* As• defect bonded to one each of Al, Ga and In near the Al2O3/In0.5Ga0.5As(001) (As-terminated) interface, 1.1 Å into the In0.5Ga0.5As from interface 1, the upper As-terminated (001) face of In0.5Ga0.5As against Al2O3, total charge 0, reaction: As-H + H′2 → As-H′ + HH′: RPBE (remark: one path at one site in one model; an end point may not be fully relaxed; not checked against measurements) energy of the initial state relative to the neutral passivated site alone and H2 in the gas 0.90 eV
* Si_2O≡Si dangling bond near the Si(001)/HfO2 interface, 0.4 Å into the Si from interface 1, the upper (001) face of Si against HfO2, total charge 0, reaction: Si-H + H′2 → Si-H′ + HH′: HISS (remark: one path at one site in one model; the same calculation in HSE06 missed its lab check) energy of the initial state relative to the neutral passivated site alone and H2 in the gas 0.22 eV, energy of the transition state relative to the neutral passivated site alone and H2 in the gas 2.46 eV
* Si_2O≡Si dangling bond near the Si(001)/Al2O3 interface, 0.6 Å into the Si from interface 2, the lower (001) face of Si against Al2O3, total charge 0, reaction: Si-H + H′2 → Si-H′ + HH′: HSE06 (remark: one path at one site in one model; this method missed its lab check) energy of the initial state relative to the neutral passivated site alone and H2 in the gas 0.25 eV, energy of the transition state relative to the neutral passivated site alone and H2 in the gas 2.29 eV, energy of the final state relative to the neutral passivated site alone and H2 in the gas 0.23 eV